{"formula": "Si3Ge(112) [diamond structure (110)] covered by rhombohedral gallium oxide (01-12)", "xc": "r2SCAN+rVV10", "work of separation [J m⁻²]": 2.07, "shortest nearest-neighbor distance across the interface [Å]": 1.66, "interface dipole potential [eV]": -0.875}
{"formula": "tungsten trioxide (001) covered by cadmium oxide (100)", "xc": "r2SCAN+rVV10", "work of separation [J m⁻²]": 0.370, "shortest nearest-neighbor distance across the interface [Å]": 2.43, "interface dipole potential [eV]": -1.68}
{"formula": "copper scandium oxide (11-20) covered by cubic zinc sulfide (110)", "xc": "r2SCAN+rVV10", "work of separation [J m⁻²]": 0.940, "shortest nearest-neighbor distance across the interface [Å]": 2.04, "interface dipole potential [eV]": 1.56}
{"formula": "AlGaAs2(100) [zincblende (110)] covered by gold(110)", "xc": "r2SCAN+rVV10", "remark": "this method failed a lab check: work of separation", "work of separation [J m⁻²]": 1.48}
{"formula": "GST(0001) covered by zinc telluride (111)B", "xc": "r2SCAN+rVV10", "work of separation [J m⁻²]": 0.370, "shortest nearest-neighbor distance across the interface [Å]": 2.69, "interface dipole potential [eV]": 1.34}
{"formula": "P63/mmc Co(10-10) on P4/nmm BiOBr(001)", "xc": "r2SCAN+rVV10", "remark": "this method failed a lab check: work of separation", "work of separation [J m⁻²]": 0.608}
{"formula": "calcium metaantimonate (10-12) covered by tungsten trioxide (001)", "xc": "r2SCAN+rVV10", "work of separation [J m⁻²]": 0.651, "shortest nearest-neighbor distance across the interface [Å]": 2.11, "interface dipole potential [eV]": -0.343}
{"formula": "Fm-3m YSb(100) on Fm-3m TbTe(100)", "xc": "r2SCAN+rVV10", "work of separation [J m⁻²]": 1.30, "shortest nearest-neighbor distance across the interface [Å]": 3.07, "contact potential difference Φ(YSb) − Φ(TbTe) [eV]": 0.732}